Computed values

We ran r2SCAN+rVV10 on As2Sb2Te3 (R-3m) and found that its elastic stiffness constant C44 is 37.77 GPa and its Poisson's ratio (Voigt–Reuss–Hill average) is 0.241. When Pd5Ag2Te (I4mm) is calculated with PET-OMat-S (machine-learned potential), the elastic stiffness constant C44 is 32.38 GPa and the Poisson's ratio (Voigt–Reuss–Hill average) is 0.432. We ran MACE-MPA-0 (machine-learned potential) on GeTi4C4Sn (I-4) and found that its elastic stiffness constant C44 is 11.61 GPa, its Poisson's ratio (Voigt–Reuss–Hill average) is 0.450, its longitudinal wave speed cL in a polycrystal is 5.138 km s⁻¹, its polycrystalline transverse sound velocity is 1.549 km s⁻¹ and its Debye temperature (elastic) is 211.6 K. We ran PET-MAD-S 1.6 (machine-learned potential) on Mg2ZnHg4Te7 (R3m) and found that its elastic stiffness constant C44 is 10.47 GPa, its Poisson's ratio (Voigt–Reuss–Hill average) is 0.356, its longitudinal wave speed cL in a polycrystal is 2.963 km s⁻¹, its polycrystalline transverse sound velocity is 1.401 km s⁻¹ and its Debye temperature (elastic) is 144.9 K. We ran r2SCAN on Hg3Cd3SSe5 (P3m1) and found that its elastic stiffness constant C44 is 11.89 GPa, its Poisson's ratio (Voigt–Reuss–Hill average) is 0.376, its longitudinal wave speed cL in a polycrystal is 3.278 km s⁻¹, its polycrystalline transverse sound velocity is 1.460 km s⁻¹ and its Debye temperature (elastic) is 160.2 K. When MgZn2Se3 (I-4m2) is calculated with SevenNet-l3i5 (machine-learned potential), the elastic stiffness constant C44 is 24.44 GPa, the Poisson's ratio (Voigt–Reuss–Hill average) is 0.344, the longitudinal wave speed cL in a polycrystal is 4.118 km s⁻¹, the polycrystalline transverse sound velocity is 2.007 km s⁻¹ and the Debye temperature (elastic) is 230.3 K. We ran SevenNet-l3i5 (machine-learned potential) on AgCuF6 (R-3) and found that its elastic stiffness constant C44 is 23.18 GPa, its Poisson's ratio (Voigt–Reuss–Hill average) is 0.216, its longitudinal wave speed cL in a polycrystal is 3.538 km s⁻¹, its polycrystalline transverse sound velocity is 2.130 km s⁻¹ and its Debye temperature (elastic) is 282.8 K. We ran PET-OMat-S (machine-learned potential) on Sc4C3P (R-3m) and found that its elastic stiffness constant C44 is 77.34 GPa, its Poisson's ratio (Voigt–Reuss–Hill average) is 0.294, its longitudinal wave speed cL in a polycrystal is 7.509 km s⁻¹, its polycrystalline transverse sound velocity is 4.057 km s⁻¹ and its Debye temperature (elastic) is 556.6 K. When Zn4O3Te (I-42m) is calculated with MACE-MPA-0 (machine-learned potential), the elastic stiffness constant C44 is 48.32 GPa, the Poisson's ratio (Voigt–Reuss–Hill average) is 0.336, the longitudinal wave speed cL in a polycrystal is 4.706 km s⁻¹, the polycrystalline transverse sound velocity is 2.340 km s⁻¹ and the Debye temperature (elastic) is 314.2 K. When Zr2FeIr (P4/mmm) is calculated with MACE-MPA-0 (machine-learned potential), the elastic stiffness constant C44 is 54.25 GPa, the Poisson's ratio (Voigt–Reuss–Hill average) is 0.349, the longitudinal wave speed cL in a polycrystal is 4.547 km s⁻¹, the polycrystalline transverse sound velocity is 2.188 km s⁻¹ and the Debye temperature (elastic) is 283.1 K. When Sc3Pd2Al4 (P-6) is calculated with PET-OMAD-S (machine-learned potential), the elastic stiffness constant C44 is 75.87 GPa, the Poisson's ratio (Voigt–Reuss–Hill average) is 0.333, the longitudinal wave speed cL in a polycrystal is 5.423 km s⁻¹, the polycrystalline transverse sound velocity is 2.716 km s⁻¹ and the Debye temperature (elastic) is 349.0 K. We ran SevenNet-l3i5 (machine-learned potential) on Ti2FeRuCo2Al2 (P-4m2) and found that its elastic stiffness constant C44 is 73.28 GPa, its Poisson's ratio (Voigt–Reuss–Hill average) is 0.359, its longitudinal wave speed cL in a polycrystal is 6.588 km s⁻¹, its polycrystalline transverse sound velocity is 3.087 km s⁻¹ and its Debye temperature (elastic) is 441.5 K. When Nb5Re2 (R-3m) is calculated with PET-OMat-S (machine-learned potential), the elastic stiffness constant C44 is 90.65 GPa, the Poisson's ratio (Voigt–Reuss–Hill average) is 0.340, the longitudinal wave speed cL in a polycrystal is 5.339 km s⁻¹, the polycrystalline transverse sound velocity is 2.632 km s⁻¹ and the Debye temperature (elastic) is 340.7 K. When Cd3ZnSe4 (R3m) is calculated with Stillinger-Weber (force field), the elastic stiffness constant C44 is 25.80 GPa, the Poisson's ratio (Voigt–Reuss–Hill average) is 0.274, the longitudinal wave speed cL in a polycrystal is 4.140 km s⁻¹, the polycrystalline transverse sound velocity is 2.310 km s⁻¹ and the Debye temperature (elastic) is 257.4 K. We ran MACE-MPA-0 (machine-learned potential) on YZr2Co3 (P4/mmm) and found that its elastic stiffness constant C44 is 26.36 GPa, its Poisson's ratio (Voigt–Reuss–Hill average) is 0.344, its longitudinal wave speed cL in a polycrystal is 4.752 km s⁻¹, its polycrystalline transverse sound velocity is 2.319 km s⁻¹ and its Debye temperature (elastic) is 300.5 K. We ran SevenNet-l3i5 (machine-learned potential) on Ta2CrPd9 (P4/mmm) and found that its elastic stiffness constant C44 is 69.70 GPa, its Poisson's ratio (Voigt–Reuss–Hill average) is 0.340, its longitudinal wave speed cL in a polycrystal is 4.448 km s⁻¹, its polycrystalline transverse sound velocity is 2.189 km s⁻¹ and its Debye temperature (elastic) is 293.6 K. When Cd6Au (R-3) is calculated with SevenNet-l3i5 (machine-learned potential), the elastic stiffness constant C44 is 4.71 GPa, the Poisson's ratio (Voigt–Reuss–Hill average) is 0.426, the longitudinal wave speed cL in a polycrystal is 2.469 km s⁻¹, the polycrystalline transverse sound velocity is 0.887 km s⁻¹ and the Debye temperature (elastic) is 107.6 K. We ran SevenNet-l3i5 (machine-learned potential) on CsKSnF6 (P312) and found that its elastic stiffness constant C44 is 7.75 GPa, its Poisson's ratio (Voigt–Reuss–Hill average) is 0.308, its longitudinal wave speed cL in a polycrystal is 2.813 km s⁻¹, its polycrystalline transverse sound velocity is 1.482 km s⁻¹ and its Debye temperature (elastic) is 171.0 K. When ZrVCu2Si4 (P4mm) is calculated with PET-OMat-S (machine-learned potential), the elastic stiffness constant C44 is 102.2 GPa, the Poisson's ratio (Voigt–Reuss–Hill average) is 0.254, the longitudinal wave speed cL in a polycrystal is 6.618 km s⁻¹, the polycrystalline transverse sound velocity is 3.799 km s⁻¹ and the Debye temperature (elastic) is 518.7 K. We ran PET-OMat-S (machine-learned potential) on Lu4ScAl5 (P4/mmm) and found that its elastic stiffness constant C44 is 76.41 GPa and its Poisson's ratio (Voigt–Reuss–Hill average) is 0.303. We ran PET-OMat-S (machine-learned potential) on InGa6P3Sb4 (R3m) and found that its elastic stiffness constant C44 is 26.12 GPa, its Poisson's ratio (Voigt–Reuss–Hill average) is 0.267, its HV (empirical estimate) is 4.205 GPa, its longitudinal wave speed cL in a polycrystal is 4.217 km s⁻¹, its polycrystalline transverse sound velocity is 2.378 km s⁻¹ and its Debye temperature (elastic) is 263.1 K. We ran PET-OMat-S (machine-learned potential) on UMo6S8 (R-3) and found that its elastic stiffness constant C44 is 66.78 GPa, its Poisson's ratio (Voigt–Reuss–Hill average) is 0.241, its longitudinal wave speed cL in a polycrystal is 4.980 km s⁻¹, its polycrystalline transverse sound velocity is 2.909 km s⁻¹ and its Debye temperature (elastic) is 366.5 K. We ran r2SCAN on MgZrPdCd (F-43m) and found that its elastic stiffness constant C44 is 53.61 GPa, its Poisson's ratio (Voigt–Reuss–Hill average) is 0.351, its longitudinal wave speed cL in a polycrystal is 4.552 km s⁻¹, its polycrystalline transverse sound velocity is 2.181 km s⁻¹ and its Debye temperature (elastic) is 274.5 K. We ran SevenNet-l3i5 (machine-learned potential) on Cd5S3SeTe (R3m) and found that its elastic stiffness constant C44 is 25.70 GPa, its Poisson's ratio (Voigt–Reuss–Hill average) is 0.333, its longitudinal wave speed cL in a polycrystal is 3.903 km s⁻¹, its polycrystalline transverse sound velocity is 1.952 km s⁻¹ and its Debye temperature (elastic) is 229.7 K. We ran GFN1-xTB (tight binding) on InGa2Al3P6 (P3m1) and found that its elastic stiffness constant C44 is 27.59 GPa, its Poisson's ratio (Voigt–Reuss–Hill average) is 0.296, its HV (empirical estimate) is 5.050 GPa, its longitudinal wave speed cL in a polycrystal is 5.993 km s⁻¹, its polycrystalline transverse sound velocity is 3.227 km s⁻¹ and its Debye temperature (elastic) is 380.2 K. When Mn3Se4 (Fd-3m) (on the lattice of Ni3Se4) is calculated with PBEsol, the elastic stiffness constant C44 is 18.29 GPa, the largest local magnetic moment (spin contribution) is 3.042 μB, the Poisson's ratio (Voigt–Reuss–Hill average) is 0.409, the longitudinal wave speed cL in a polycrystal is 4.306 km s⁻¹, the polycrystalline transverse sound velocity is 1.689 km s⁻¹ and the Debye temperature (elastic) is 221.7 K. When Ca3SiN3 (R-3) is calculated with MACE-MPA-0+D3(BJ) (machine-learned potential), the elastic stiffness constant C44 is 56.17 GPa, the Poisson's ratio (Voigt–Reuss–Hill average) is 0.238, the longitudinal wave speed cL in a polycrystal is 7.526 km s⁻¹, the polycrystalline transverse sound velocity is 4.415 km s⁻¹ and the Debye temperature (elastic) is 594.4 K. When V3Ru4Zn (R-3m) is calculated with PET-OMat-S (machine-learned potential), the elastic stiffness constant C44 is 89.33 GPa, the Poisson's ratio (Voigt–Reuss–Hill average) is 0.310, the longitudinal wave speed cL in a polycrystal is 6.112 km s⁻¹, the polycrystalline transverse sound velocity is 3.209 km s⁻¹ and the Debye temperature (elastic) is 448.0 K. When W4AuGeC2 (P-6m2) is calculated with SevenNet-0 (machine-learned potential), the elastic stiffness constant C44 is 63.78 GPa, the Poisson's ratio (Voigt–Reuss–Hill average) is 0.376, the longitudinal wave speed cL in a polycrystal is 4.249 km s⁻¹, the polycrystalline transverse sound velocity is 1.892 km s⁻¹ and the Debye temperature (elastic) is 267.2 K. We ran MACE-MPA-0 (machine-learned potential) on ScRh4Ga3 (R-3m) and found that its elastic stiffness constant C44 is 59.15 GPa, its Poisson's ratio (Voigt–Reuss–Hill average) is 0.338, its longitudinal wave speed cL in a polycrystal is 5.316 km s⁻¹, its polycrystalline transverse sound velocity is 2.633 km s⁻¹ and its Debye temperature (elastic) is 360.3 K. When InTi4NiSe8 (F-43m) is calculated with PBEsol, the elastic stiffness constant C44 is 34.26 GPa, the largest local magnetic moment (spin contribution) is 0.408 μB, the Poisson's ratio (Voigt–Reuss–Hill average) is 0.349, the longitudinal wave speed cL in a polycrystal is 4.716 km s⁻¹, the polycrystalline transverse sound velocity is 2.274 km s⁻¹ and the Debye temperature (elastic) is 275.9 K. When Pb4ZnSeTe4 (I4/mmm) is calculated with GFN1-xTB (tight binding), the elastic stiffness constant C44 is 12.39 GPa, the Poisson's ratio (Voigt–Reuss–Hill average) is 0.327, the longitudinal wave speed cL in a polycrystal is 3.820 km s⁻¹, the polycrystalline transverse sound velocity is 1.937 km s⁻¹ and the Debye temperature (elastic) is 210.7 K.